Calculated properties

1. the first transition state in the aqueous oxidation of the Ga-P bond of Ga(OH)2(H2O)-PH2 (a cluster model of GaP) by H2O2, 4 further explicit waters, etchant at 1 mol/L, multistep oxidation; at this point: Ga-O forms and 2 H transfers: ωB97M-V/SMD//B3LYP-D4 bond order (Wiberg) of the Ga–P linkage to the departing fragment 0.95, IAO atomic charge at the Ga centre 1.05 e, q$_{IAO}$(leaving P) -0.21 e, bond order (Wiberg) of the nascent Ga–O bond 0.30
2. BHN(C(CH$_3$)(NCH$_3$))(CH$_3$)* → BN(C(CH$_3$)(NCH$_3$))(CH$_3$)* + H* on the Ru(10$\bar{1}$1) surface: optB88-vdW//rev-vdW-DF2 (remark: the same calculation in rev-vdW-DF2 missed its lab check) E$_{TS}$ − E$_{IS}$, with the adsorbed reactant as initial state 0.11 eV
3. (In, H) co-doped anatase TiO$_2$ (1 In_Ti + 1 H_i in 16 f.u.), most favorable arrangement found, cell and ions relaxed, space group Pm, axes referred to ideal anatase, a ≤ b: DFT (PBEsol) (remark: not checked against measurements; the cell is polar, so this may be a frozen ferroelectric's response; includes local shifts around the defects) polarization P from ionic displacements and formal charges 2.4 μC/cm²
4. tetragonal SrTiO3 [I4/mcm], Au on Ti's site, net spin 0 μB at charge +1 and 1 μB at charge 0: HSE06 + one-dimensional multiphonon theory (remark: one charge is never the lowest (negative U); the carrier changes its orbital on the way; depends on the cell's size; may include a distortion of the host itself; from an extrapolated curve; other routes probably dominate; such values missed their lab check badly, and real capture can be far faster) electron capture cross-section σ$_n$ at 300 K via direct multiphonon emission, defect charge q = +1 before capture 1.8e-16 cm², electron capture cross-section σ$_n$ at 150 K via direct multiphonon emission, defect charge q = +1 before capture 3.1e-16 cm², electron capture cross-section σ$_n$ at 450 K via direct multiphonon emission, defect charge q = +1 before capture 1.3e-16 cm², direct multiphonon electron capture coefficient at 300 K for the defect in charge state +1 2.1e-09 cm³/s, thermal activation energy of σ$_n$ near 300 K, electron capture at q = +1 -0.02 eV
5. reaction Al(CH3)2Cl* → Al(CH3)2* + Cl* on Al-terminated RuAl(100) precovered with 2.5 Me-amd per nm², 1.61 nm² cell, Me-amd: N,N'-dimethylacetamidinate: RPBE//rev-vdW-DF2 (remark: the saddle has no imaginary mode on a rigid slab; the layer rearranges into a higher form than its reference, and a lower one may exist; the clean surface's cell may differ in width) transition-state energy relative to that on the clean surface, both referenced to the gas phase 1.43 eV
6. Si–N bond cleavage by H$_3$PO$_4$ together with H$_3$O⁺ in the silicon nitride cluster model Si(NH$_2$)$_2$F-N(SiH$_3$)$_2$ in aqueous solution, associative route in 1 M pre-associated etchant with 3 extra explicit solvent waters: ωB97M-V/C-PCM//B3LYP-D4 (remark: this method missed its lab check; no saddle was found, so a constrained structure stands in for it) ΔG‡(TS1) vs. separated reactants (Si–O formation, 25 °C) 6.6 kJ mol⁻¹, relative Gibbs energy of the third transition state (Si-O bond formation, 25 °C, separated reactants = 0) -51.7 kJ mol⁻¹
7. Si$_2$H$_6$(ad) → 2 SiH$_3$(ad) on Si-terminated Mo$_3$Si(110), precovered with 8.9 Cl per nm², slab area 1.35 × 10⁻¹⁴ cm² per cell: optB88-vdW//rev-vdW-DF2 (remark: not checked against measurements; an adsorbed state may be short-lived; the layer rearranges into a higher form than its reference, and a lower one may exist) reaction energy with each species adsorbed separately 1.62 eV
8. adsorbed SiI on Co/Si-terminated CoSi$_2$(110): r2SCAN+rVV10//rev-vdW-DF2 (remark: the same calculation in rev-vdW-DF2 missed its lab check) formation energy relative to SiH$_4$(g), HI(g) and H$_2$(g) -2.03 eV
9. V_O defect in the vicinity of the interface between Al$_2$O$_3$ and the In-terminated (001) surface of InP, 0.1 Å into the amorphous Al2O3 from interface 1, the upper cation-terminated (001) face of InP against Al2O3, at a site bonded to 1 Al + 2 In: r2SCAN meta-GGA (remark: one site in one model; a metastable level in HSE06; includes a wider rearrangement of the stack; not converged with the cell's size; a lower structure may be missing; the same calculation in HSE06 missed its lab check) defect transition level (+2/+1) above E$_V$ of InP 0.21 eV
10. clean InN(10$\bar{1}$0) surface, reaction N2H4(g) → NH2* + NH2* (dissociative adsorption; NH2 goes to the N atom and NH2 to the In atom) at two bonded surface atoms (bare In and bare N), slab model with a 1.61 nm² lateral cell: rev-vdW-DF2//r2SCAN+rVV10 (remark: not checked against measurements) adsorption energy prior to reaction, negative for binding -1.74 eV, E(product) − E(separated reactants) -1.98 eV
11. Ta-vacancy diffusion along the (10$\bar{1}$1) twin boundary in WC-type TaN: r2SCAN meta-GGA (remark: not checked against measurements) energy barrier to migration along [1$\bar{2}$10] 2.22 eV, energy barrier to migration along [10$\bar{1}$$\bar{2}$] 3.93 eV, minimum migration barrier over directions, relative to the bulk value 0.16 eV, migration barrier in the easiest direction minus the bulk's, plus the segregation energy -0.91 eV
12. a-In–Ga–Zn–O with cation ratio In:Ga:Zn = 1:4:1, Ga atom (bonded to 4 O; 3.41 Å from the defect) at an O vacancy holding one H (charge -1; as H on metal; the missing O was bonded to 1 In, 1 Ga and 1 Zn; nearest metals Zn at 2.2 Å, Ga at 2.2 Å, In at 2.5 Å, Ga at 2.8 Å and Zn at 3.1 Å): HSE06 on r2SCAN geometries (remark: such values missed their lab check; a learned potential made the glass; it may ionize in a larger cell; metals trap two of the electrons, and in HSE06 such forms are almost never as stable as charge +1) C_Q(⁷¹Ga) -17.3 MHz